crystal; symmetry; case; method; remark; highest phonon wavenumber at q = 0 (without LO–TO splitting) [cm⁻¹]
germanium ditelluride; P-3m1; on the lattice of SiTe2; DFT (LDA); without LO-TO splitting; 130
Hf2RuZn; P4/mmm; -; DFT-PBEsol; without LO-TO splitting; 178
MgBeAsH; P3m1; -; DFT-r2SCAN; without LO-TO splitting; 1574
Cs2NaCdF6; Fm-3m; at 4 GPa; vdW-DF-C09; without LO-TO splitting; 466
NaMg4SbBi2; P4/mmm; -; DFT-PBEsol; without LO-TO splitting; 264
Ba2PtAu; Amm2; on the lattice of Ca2PtAu; DFT-r2SCAN; without LO-TO splitting; 163
Ga2AlAs3; I-4m2; at 0.5 GPa; DFT-r2SCAN; without LO-TO splitting; 384
yttrium dialuminide; P6/mmm; +2% biaxial strain in the (0001) plane, other dimensions held; DFT (LDA); without LO-TO splitting; 339
CuAgCdSnS4; I-4; -; GAM; without LO-TO splitting; 309
WAs2; C2/m; +2.4% biaxial strain in the (010) plane, other dimensions held; PET-OMat-S (machine-learned potential); without LO-TO splitting; 261
LiTiRhPb; F-43m; on the lattice of LiZrRhPb; DFT-PBEsol; without LO-TO splitting; 350
1T-titanium disulphide; -; +1% uniaxial strain along [11-20]; r2SCAN+D3(BJ); without LO-TO splitting; 376